When the O primary knock-on atom (PKA) in hafnia (monoclinic baddeleyite, a < b < c, β = 99°, bonded to 3 Hf, 192-atom supercell at 0 K, recoil along [1 -0.98 0.34], 17° from pointing at a bonded neighbour, impact parameter 0.6 Å to the Hf atom 2.0 Å ahead, single trajectory at 42.8 eV recoil energy) is calculated with r²SCAN molecular dynamics (remark: the pseudopotentials are a few % off in the closest collision), the kinetic energy of the struck atom (at 2.48 fs) is 36.86 eV, the kinetic energy of the struck atom (at 4 fs) is 21.33 eV, the kinetic energy of the struck atom (at 5.71 fs) is 8.41 eV, the kinetic energy of the struck atom (at 8.58 fs) is 26.64 eV, the kinetic energy of the struck atom (at 12.23 fs) is 27.89 eV and the kinetic energy of the struck atom (at 18.44 fs) is 22.67 eV.

When S on C's site next to vanadium (V, which isn't a vacancy) on Si's site in 4H-SiC (space group P63mc) (4H polytype, charge +1, spin 1, on the quasi-cubic site of C and the quasi-cubic site of Si, about C3v symmetry, nucleus: C with 3 Si at 1.84 to 1.85 Å and 1 V at 1.98 Å, 1.98 Å from the atom with the most spin, mean of 3 alike) is calculated with PBEsol on HSE06 geometries, the isotropic ¹³C hyperfine coupling a is -8.65 MHz, the axial ¹³C hyperfine coupling b (A∥ = a + 2b) is 1.73 MHz and the net spin on the atom (in its Voronoi cell) is 0.019 electrons.

We ran r²SCAN+rVV10 on the etch step (*C)3CH + F(g) → (*C)3C• + HF(g) (F• taking H) on diamond(111) with H on all top C atoms, one apiece (cell area 0.88 nm²) (remark: its electronic state is in doubt; the gas has taken charge in one state, which semilocal DFT tends to put too low) and found that its zero-point correction to the adsorption energy before reaction is 0.01 eV.

When the saddle point for the gas-phase GaF₂I + HI → GaFI₂ + HF protonolysis reaction (singlet reaction channel) is calculated with ωB97X-D3(BJ), the Ga-F distance (breaking bond) is 1.85 Å, the Ga-F Mayer bond order (breaking bond) is 0.71, the H-I distance (breaking bond) is 1.73 Å, the H-I Mayer bond order (breaking bond) is 0.73, the Ga-I distance (forming bond) is 2.70 Å and the Ga-I Mayer bond order (forming bond) is 0.53.

When the band of the Ga-O stretch of OH bonded to Ga (the higher in wavenumber of 2 such; one mode per cell) at the reacting site before the step O-H* + SiMe3(NMe2) → O-SiMe3* + HNMe2 on amorphous InGaZnO₄ surface carrying 6.9 × 10¹⁴ OH/cm² (simulation cell of 1.2 nm²) is calculated with r²SCAN+rVV10 (remark: such values missed their lab check in r2SCAN+rVV10; one small patch, and a learned potential made the glass), the harmonic wavenumber is 683 cm-1 and the harmonic wavenumber with D in place of H is 668 cm-1.

We ran HISS + one-dimensional multiphonon theory with HSE06 coupling on interstitial O in wurtzite AlN (space group P63mc) (net spin 1 μB at charge -1 and 0 μB at charge -2, in a metastable form at charge -1) (remark: one charge is never the lowest (negative U); from an extrapolated curve; other routes probably dominate; such values missed their lab check badly, and real capture can be far faster) and found that its direct multiphonon capture cross-section at 300 K (hole capture at charge -2) is 1.4e-22 cm².

We ran TASK on r²SCAN geometries on rutile GeO₂:Mo (P42/mnm) with Mo_Ge on 6.25% of Ge sites, 2.2×10²¹ cm⁻³ (neutral dopants arranged periodically, fixed undoped r2SCAN cell, without spin-orbit interaction) (remark: not checked against measurements) and found that its dopant scattering potential for electrons (rms matrix element times cell volume, between states 0.90 Å⁻¹ apart and 1.89 eV from the band edge) is 41 eV Å³.

We ran PBEsol on HSE06 geometries on a manganese–indium defect pair (Mn_Ga–In_Ga) in wurtzite gallium(III) nitride (charge 0, spin 2, about Cs symmetry, nucleus: Ga with 4 N at 1.94 to 1.96 Å, 3.13 Å from the atom with the most spin, mean of 2 alike) and found that its quadrupole coupling eQVzz/h of ⁶⁹Ga is 5.33 MHz and its net spin on the atom (in its Voronoi cell) is 0.006 electrons.